Calculated properties

crystal  system  theory  remark  electronic energy of the reactant complex relative to the separated reactants [kJ/mol]  electronic energy of the intermediate relative to the separated reactants (adduct) [kJ/mol]  electronic energy of the product complex relative to the separated reactants [kJ/mol]
Si-Cl cleavage in Si(SiH3)3-Cl by F⁻ (halogen-etched Si cluster model, aqueous)  3 further explicit waters, etchant at 1 mol/L, associative path  ωB97M-V/SMD//B3LYP-D4  this method missed its lab check  -34.7  -93.3  -105.6